{"formula": "Mg3Zn3SSe2Te3", "sg": "Pm", "xc": "r²SCAN+D4", "remark": "doubtful: it includes the strain energy of another functional's geometry", "energy of mixing from Zn6SSe2Te3 and Mg6SSe2Te3 in the Pm structure [meV/atom]": 16.95}
{"formula": "Mg5ZnSSe2Te3", "sg": "Pm", "xc": "PBEsol+D3(BJ)", "remark": "doubtful: it includes the strain energy of another functional's geometry", "energy of mixing from Zn6SSe2Te3 and Mg6SSe2Te3 in the Pm structure [meV/atom]": 19.34}